Y4MgSe5 in I4/m by r²SCAN → imaginary part of the dielectric constant due to interband transitions at 3 eV 1.1, imaginary part of the dielectric constant due to interband transitions at 5 eV 6.2
C2H3AgN6O2 in P21/c by r²SCAN+rVV10 → bulk modulus divided by modulus of rigidity 2.35, longitudinal sound velocity 3.94 km s⁻¹, transverse acoustic velocity 2.05 km s⁻¹, mean sound velocity vm 2.30 km s⁻¹, Debye temp. 321 K, κL,min 0.99 W m-1 K-1